| Formula | Space group | System | Method | Remark | Result |
|---|---|---|---|---|---|
| diamond-cubic germanium | Fd3̄m, no. 227 | Si_Ge-Sn_Ge, at the measured lattice, charge 0, C3v symmetry, local vibrational mode: the highest of 2, 2-fold degenerate | RPBE | - | harmonic mode frequency ω (64-site supercell, Brillouin zone sampled at one point) 398 cm-1 |
| α-cristobalite SiO2(101) with 4.9 single silanols per nm² | - | band of the antisymmetric Si-O stretch of O bonded to two Si (one mode per cell) at the reacting site after the step O-H* + SiMe3Cl → O-SiMe2Cl* + CH4, 1.6 nm² cell | r²SCAN+rVV10 | such values missed their lab check in r2SCAN+rVV10; the product may have lower forms | harmonic frequency 1119 cm-1; harmonic wavenumber with deuterium substituted for hydrogen 1121 cm-1 |